r2SCAN+rVV10 run on polar o-ZrO₂ with 6.25% of the cations replaced by Y and 1.56% of the O sites left vacant as compensation, biaxially strained (+3%) (001) film, single Zr₃₀Y₂O₆₃ SQS, coherent polarization reversal, O-crossing path through Pbcm (cation planes traversed) (remark: this method missed its lab check; real films switch at far lower fields) finished: intrinsic coercive field for forward switching, from the steepest slope of the energy path = 14.6 MV/cm, intrinsic coercive field from the maximum slope of the switching path, backward = 13.8 MV/cm